cooperite (PtS), +1.5% biaxial strain in the (100) plane, other dimensions held / PET-OMAD-S (machine-learned potential) (remark: without LO-TO splitting) / top zone-centre optical mode 437 cm^-1